Computed values

With DFT (PBEsol), we obtain for K2AuSb (Cmcm) (temperature: 600, doping: 19) a transport effective mass at an electron density of 10¹⁹ cm⁻³ and 600 K of 0.35 m_e, an electron Fermi-surface complexity factor (carrier density 10¹⁹ cm⁻³, T = 600 K) of 1.4, a doping-optimised n-type power factor along the most favourable axis at 600 K for a 10 fs scattering time of 54.7 μW/(cm K²), a conductivity effective mass m*_c for 10¹⁹ cm⁻³ p-type doping at 600 K of 1.97 m_e, a Fermi surface complexity factor at a hole concentration of 10¹⁹ cm⁻³ and 600 K of 1.7 and a p-type PF_max (best axis, 600 K, τ = 10 fs) of 45.6 μW/(cm K²).